First-principles data

| Compound | Space group | Theory | Result |
|---|---|---|---|
| Ca<sub>2</sub>Zn<sub>2</sub>P<sub>3</sub> | No. 12 | r2SCAN meta-GGA | electron density of states mass 1.2 m_e; effective density of conduction states at 300 K 3.5e+19 per cm³; distance to the next conduction band 0.18 eV; hole mass 0.43 m_e; hole density of states mass 1.1 m_e; effective density of valence states at 300 K 2.9e+19 per cm³ |
| CaBi<sub>2</sub>Se<sub>4</sub> | No. 63 | r2SCAN+rVV10 | electron density of states mass 0.27 m_e; effective density of conduction states at 300 K 3.5e+18 per cm³; distance to the next conduction band 0.08 eV; hole mass 0.58 m_e; hole density of states mass 1.1 m_e; effective density of valence states at 300 K 3e+19 per cm³ |
| CaZn<sub>2</sub>(PO<sub>4</sub>)<sub>2</sub> | No. 2 | r2SCAN meta-GGA | electron density of states mass 0.53 m_e; effective density of conduction states at 300 K 9.6e+18 per cm³; distance to the next conduction band 1.88 eV; hole mass 5.9 m_e; hole density of states mass 8.0 m_e; effective density of valence states at 300 K 5.7e+20 per cm³ |
| C5H16CrN2O4 | P-1 | r2SCAN+rVV10 | electron density of states mass 15 m_e; effective density of conduction states at 300 K 1.4e+21 per cm³; distance to the next conduction band 0.00 eV; hole mass 20 m_e; hole density of states mass 17 m_e; effective density of valence states at 300 K 1.7e+21 per cm³ |
| Ba<sub>3</sub>MnTa<sub>2</sub>O<sub>9</sub> | No. 164 | r2SCAN+U | electron density of states mass 1.1 m_e; effective density of conduction states at 300 K 2.9e+19 per cm³; distance to the next conduction band of its spin 0.09 eV; hole mass 2.1 m_e; hole density of states mass 6.8 m_e; effective density of valence states at 300 K 4.4e+20 per cm³ |
| Ba<sub>4</sub>FeTa<sub>10</sub>O<sub>30</sub> | No. 44 | r2SCAN+U | electron density of states mass 1.7 m_e; effective density of conduction states at 300 K 5.7e+19 per cm³; distance to the next conduction band of its spin 0.25 eV; distance to the conduction bottom of the other spin 0.00 eV; hole density of states mass 11 m_e; effective density of valence states at 300 K 9.5e+20 per cm³ |
| BaTiO<sub>3</sub> | No. 164 | r2SCAN meta-GGA | electron density of states mass 0.97 m_e; effective density of conduction states at 300 K 2.4e+19 per cm³; distance to the next conduction band 0.08 eV; hole mass 4.5 m_e; hole density of states mass 5.6 m_e; effective density of valence states at 300 K 3.4e+20 per cm³ |
| Li<sub>2</sub>LaAtO<sub>6</sub> | No. 148 | r2SCAN meta-GGA | electron density of states mass 3.0 m_e; effective density of conduction states at 300 K 1.3e+20 per cm³; distance to the next conduction band 3.68 eV; hole mass 2.9 m_e; hole density of states mass 11 m_e; effective density of valence states at 300 K 9e+20 per cm³ |
| K2NbOF5 | I4 | r2SCAN meta-GGA | electron density of states mass 24 m_e; effective density of conduction states at 300 K 3e+21 per cm³; distance to the next conduction band 0.75 eV; hole density of states mass 46 m_e; effective density of valence states at 300 K 7.9e+21 per cm³; distance to the next valence band 0.12 eV |
| pyrochlore Lu2Ge2O7 | Fd-3m | r2SCAN meta-GGA | electron density of states mass 0.33 m_e; effective density of conduction states at 300 K 4.8e+18 per cm³; distance to the next conduction band 1.51 eV; hole mass 2.2 m_e; hole density of states mass 9.3 m_e; effective density of valence states at 300 K 7.1e+20 per cm³ |
| C<sub>10</sub>H<sub>12</sub>N<sub>2</sub> | No. 14 | r2SCAN+rVV10 | electron density of states mass 1.6 m_e; effective density of conduction states at 300 K 5.2e+19 per cm³; distance to the next conduction band 0.22 eV; hole mass 2.4 m_e; hole density of states mass 2.5 m_e; effective density of valence states at 300 K 9.9e+19 per cm³ |
| C<sub>16</sub>H<sub>14</sub>CdN<sub>4</sub>O<sub>2</sub>Se<sub>2</sub> | No. 14 | r2SCAN+rVV10 | electron density of states mass 2.8 m_e; effective density of conduction states at 300 K 1.2e+20 per cm³; distance to the next conduction band 0.00 eV; hole mass 8.6 m_e; hole density of states mass 6.6 m_e; effective density of valence states at 300 K 4.3e+20 per cm³ |
| C<sub>4</sub>H<sub>14</sub>Cl<sub>4</sub>N<sub>2</sub>Sn | No. 14 | r2SCAN+rVV10 | electron density of states mass 9.2 m_e; effective density of conduction states at 300 K 7e+20 per cm³; distance to the next conduction band 0.00 eV; hole density of states mass 23 m_e; effective density of valence states at 300 K 2.7e+21 per cm³; distance to the next valence band 0.00 eV |
| Ca<sub>7</sub>RuN<sub>6</sub> | No. 60 | r2SCAN meta-GGA | electron density of states mass 6.8 m_e; effective density of conduction states at 300 K 4.4e+20 per cm³; distance to the next conduction band 0.00 eV; hole mass 1.7 m_e; hole density of states mass 2.9 m_e; effective density of valence states at 300 K 1.2e+20 per cm³ |
| C<sub>19</sub>H<sub>10</sub>ClNO<sub>4</sub> | No. 9 | r2SCAN+rVV10 | electron density of states mass 8.6 m_e; effective density of conduction states at 300 K 6.3e+20 per cm³; distance to the next conduction band 0.00 eV; hole mass 3.6 m_e; hole density of states mass 6.2 m_e; effective density of valence states at 300 K 3.8e+20 per cm³ |
| CsRbMoSeS<sub>2</sub> | No. 12 | r2SCAN+rVV10 | electron density of states mass 5.3 m_e; effective density of conduction states at 300 K 3.1e+20 per cm³; distance to the next conduction band of its spin 0.00 eV; hole mass 3.5 m_e; hole density of states mass 3.9 m_e; effective density of valence states at 300 K 1.9e+20 per cm³ |
| Rb<sub>3</sub>Ce<sub>2</sub>YTe<sub>6</sub> | No. 12 | r2SCAN+rVV10 | electron density of states mass 21 m_e; effective density of conduction states at 300 K 2.4e+21 per cm³; distance to the next conduction band of its spin 0.00 eV; hole density of states mass 29 m_e; effective density of valence states at 300 K 3.9e+21 per cm³; distance to the next valence band of its spin 0.76 eV |
| NaLiUS<sub>3</sub> | No. 11 | r2SCAN meta-GGA | electron density of states mass 7.1 m_e; effective density of conduction states at 300 K 4.8e+20 per cm³; distance to the next conduction band of its spin 0.00 eV; hole mass 3.8 m_e; hole density of states mass 5.7 m_e; effective density of valence states at 300 K 3.4e+20 per cm³ |
| Cs<sub>3</sub>Pu<sub>2</sub>ZrTe<sub>6</sub> | No. 12 | r2SCAN+rVV10 | electron density of states mass 4.6 m_e; effective density of conduction states at 300 K 2.5e+20 per cm³; distance to the next conduction band of its spin 0.01 eV; hole mass 27 m_e; hole density of states mass 12 m_e; effective density of valence states at 300 K 9.8e+20 per cm³ |
| CaAg2F8 | I422 | r2SCAN meta-GGA | electron density of states mass 5.8 m_e; effective density of conduction states at 300 K 3.5e+20 per cm³; distance to the next conduction band 0.06 eV; hole mass 3.4 m_e; hole density of states mass 3.8 m_e; effective density of valence states at 300 K 1.8e+20 per cm³ |
| CsGaHfCl6 | P-31c | r2SCAN+rVV10 | electron density of states mass 21 m_e; effective density of conduction states at 300 K 2.4e+21 per cm³; distance to the next conduction band 0.00 eV; hole mass 14 m_e; hole density of states mass 17 m_e; effective density of valence states at 300 K 1.8e+21 per cm³ |
| RbAg2Hg2F7 | Immm | r2SCAN meta-GGA | electron density of states mass 0.42 m_e; effective density of conduction states at 300 K 6.7e+18 per cm³; distance to the next conduction band 1.76 eV; hole mass 2.0 m_e; hole density of states mass 6.0 m_e; effective density of valence states at 300 K 3.7e+20 per cm³ |
| NaNiAl<sub>3</sub>Cl<sub>12</sub> | No. 14 | r2SCAN+U+rVV10 | electron density of states mass 18 m_e; effective density of conduction states at 300 K 1.9e+21 per cm³; distance to the next conduction band of its spin 0.00 eV; distance to the conduction bottom of the other spin 2.48 eV; hole mass 27 m_e; hole density of states mass 7.3 m_e |
| Cs2TlMoCl6 | Fm-3m | r2SCAN+U+rVV10 | electron density of states mass 6.1 m_e; effective density of conduction states at 300 K 3.8e+20 per cm³; distance to the next conduction band of its spin 0.00 eV; hole mass 4.8 m_e; hole density of states mass 5.9 m_e; effective density of valence states at 300 K 3.6e+20 per cm³ |
| C<sub>9</sub>H<sub>18</sub>Cu<sub>2</sub>N<sub>7</sub> | No. 2 | r2SCAN+rVV10 | electron density of states mass 13 m_e; effective density of conduction states at 300 K 1.2e+21 per cm³; distance to the next conduction band of its spin 0.00 eV; distance to the conduction bottom of the other spin 1.90 eV; hole mass 14 m_e; hole density of states mass 5.5 m_e |
| RbAgCdS<sub>2</sub> | No. 67 | r2SCAN+rVV10 | electron density of states mass 0.40 m_e; effective density of conduction states at 300 K 6.4e+18 per cm³; distance to the next conduction band 0.60 eV; hole mass 1.0 m_e; hole density of states mass 1.1 m_e; effective density of valence states at 300 K 3.1e+19 per cm³ |
| Na<sub>2</sub>PaMoO<sub>6</sub> | No. 12 | r2SCAN meta-GGA | electron density of states mass 2.6 m_e; effective density of conduction states at 300 K 1.1e+20 per cm³; distance to the next conduction band of its spin 0.09 eV; hole mass 7.9 m_e; hole density of states mass 13 m_e; effective density of valence states at 300 K 1.1e+21 per cm³ |
| Cs<sub>2</sub>PtSe<sub>2</sub> | No. 71 | r2SCAN+rVV10 | electron density of states mass 3.2 m_e; effective density of conduction states at 300 K 1.4e+20 per cm³; distance to the next conduction band 1.42 eV; hole mass 1.1 m_e; hole density of states mass 1.1 m_e; effective density of valence states at 300 K 2.8e+19 per cm³ |
| Ca<sub>3</sub>Mn<sub>3</sub>(AsO<sub>4</sub>)<sub>4</sub> | No. 14 | r2SCAN+U | electron density of states mass 0.48 m_e; effective density of conduction states at 300 K 8.2e+18 per cm³; distance to the next conduction band of its spin 0.50 eV; hole density of states mass 16 m_e; effective density of valence states at 300 K 1.6e+21 per cm³; distance to the next valence band of its spin 0.00 eV |
| K<sub>4</sub>HfSe<sub>4</sub> | No. 137 | r2SCAN+rVV10 | electron density of states mass 0.61 m_e; effective density of conduction states at 300 K 1.2e+19 per cm³; distance to the next conduction band 0.28 eV; hole mass 3.2 m_e; hole density of states mass 2.9 m_e; effective density of valence states at 300 K 1.2e+20 per cm³ |
| TlTaS<sub>4</sub> | No. 15 | r2SCAN+rVV10 | electron density of states mass 2.1 m_e; effective density of conduction states at 300 K 7.6e+19 per cm³; distance to the next conduction band 0.36 eV; hole mass 1.2 m_e; hole density of states mass 2.8 m_e; effective density of valence states at 300 K 1.2e+20 per cm³ |
| tetragonal perovskite PbVO<sub>3</sub> | - | r2SCAN+U | electron density of states mass 13 m_e; effective density of conduction states at 300 K 1.1e+21 per cm³; distance to the next conduction band of its spin 0.00 eV; hole mass 6.9 m_e; hole density of states mass 15 m_e; effective density of valence states at 300 K 1.4e+21 per cm³ |